Calculated properties

## In3TiN4 (Pm)
GFN1-xTB (tight binding) results
V/N: 14.8 A^3/atom

## Al3PSb2 (I-4m2)
PET-OMAD-S+D3(BJ) (machine-learned potential) results
V/N: 25.1 A^3/atom